DFT results

crystal, symmetry, system, method, remark, highest phonon wavenumber at q = 0 (without LO–TO splitting) [cm⁻¹]
Ag1 Au1 Ba2 O4, C2/m, -, DFT (r2SCAN), without LO-TO splitting, 550
Cd1 Hg1 Mg1 Te4 Zn1, Cm, -, SevenNet-l3i5 (machine-learned potential), without LO-TO splitting, 226
Co1 Si2 Zr2, C2/m, +0.8% uniaxial strain along [010], DFT (r2SCAN), without LO-TO splitting, 416
MgHg2ZnTe4, P3m1, on the lattice of CdHg2ZnTe4, PET-OMat-S+D3(BJ) (machine-learned potential), without LO-TO splitting, 262